Calculated properties

silanol-terminated SiO2 (α-cristobalite, (101) face) with 4.9 single ≡Si–OH sites per nm², C atom (bonded to 3 H and O; one of 3 alike) of intact adsorbed Al(OMe)3, surface coverage 0.61 nm⁻² / PBEsol ΔSCF on r²SCAN+rVV10 geometries (remark: not checked against measurements) / core-level C 1s binding-energy shift (relative to C bonded to 3 H and O in gaseous Al(OMe)3): -0.41 eV